Computed values

crystal, space group, case, theory, remark, electron effective mass [m_e], observed
ScTaCl8, "P2, No. 3", -, DFT-PBE, doubtful, 2.85, -
HgAl2Te4, "I-4, No. 82", at 1 GPa, DFT (LDA), -, 0.25, -
TiO2, "P42/nmc, No. 137", at 16 GPa, DFT-PBE, -, 0.66, "TiO2 (anatase, I41/amd) at ambient pressure: electron mass = 1 m_e (single crystal)"
Ba2AlNbO6, "Fm-3m, No. 225", -, r2SCAN+rVV10, doubtful, 1.05, -
ordered Mg0.5Cd0.5B2C2, "P2/m, No. 10", -, DFT-PBE, -, 0.53, -
ordered Mg0.5Cd0.5PbO2, "I4mm, No. 107", "+1.6% (001) biaxial strain, out-of-plane dimension fixed", r2SCAN+rVV10, -, 0.38, -
Mg2Br3Cl, -, sheet, DFT-PBEsol, -, 0.36, -
ordered Ge0.3Si0.7, "Imm2, No. 44", "(001) biaxial strain, ε = +3%", GFN1-xTB (tight binding), doubtful: the gap is so narrow that the bands may be inverted, 0.38, -